Calculated properties

With HSE, we obtain for the Sr-Mg-Zn-In compound SrMgZnIn<sub>2</sub> (I-4m2, tetragonal) a calculated VBM–CBM gap of 0.00 eV.
Calculations on BaSrNCl (R3m, rhombohedral) with TASK yield a calculated VBM–CBM gap of 2.65 eV.
With mBEEF, we obtain for NbPt2Ag (P4/mmm) a formation energy from the elements of -0.37 eV per atom.
With r²SCAN+D3(BJ), we obtain for HgSbP (Cm, monoclinic) (+1.6% strain along [010], no Poisson relaxation) (remark: without LO-TO splitting) a top zone-centre optical mode of 350 cm^-1.